Calculated properties

monoclinic hafnium oxide, S_{O}–Liᵢ pair, charge +1, on the O site with 3 Hf at 2.04 to 2.14 Å, atom: S with 5 Hf at 2.37 to 3.27 Å, 7 O at 2.66 to 2.98 Å and 1 Li at 2.68 Å, part of the defect by r²SCAN -> net Bader charge on S in the ground state -1.13 e
Ti₂N (dititanium nitride) (space group P4₂/mnm, No. 136), Sᵢ center, most stable, S-for-N kick-out, S surrounded by 6 Ti, host N relaxed off lattice sites by r²SCAN -> partial charge on sulfur from Bader analysis -1.98 e, QTAIM atomic basin volume of S 19.2 Å3